Calculated properties

PET-OMat-S+D3(BJ) (machine-learned potential) gives MgP2 (Pna2_1) a Hill shear modulus of 24.08 GPa, an E_Hill of 63.36 GPa, a Poisson's ratio (Voigt–Reuss–Hill average) of 0.316, an isotropic aggregate VP of 6.489 km s⁻¹, a vt (polycrystal) of 3.369 km s⁻¹ and an elastic-constant Debye temperature TD of 397.6 K.
DFT-PBEsol gives RbBrF2 (P6_3/mmc) a direction-averaged hole mass mh (harmonic mean) of 2.713 m₀, an elastic stiffness constant C11 of 20.90 GPa, an elastic stiffness constant C12 of 11.35 GPa, an elastic stiffness constant C13 of 12.77 GPa and an elastic stiffness constant C33 of 23.00 GPa.
DFT-PBEsol gives In2O3 (R-3) (shear strain of +2.25% between the [11-20] and [1-100] directions) (remark: doubtful) an average electronic part of the relative permittivity of 4.841 and an isotropically averaged refractive index n(λ → ∞) of 2.200. Experiment gives unstrained In2O3 (Ia-3) an electronic permittivity of 4.5. Experiment gives unstrained In2O3 (cubic, Tl2O3 type, Ia-3) a refractive index of 2.08 (at 589.3 nm).
DFT-r2SCAN predicts that MgZrAu2 (P6_3/mmc) has a DOS within ~0.2 eV of EF of 0.403 states/eV per atom.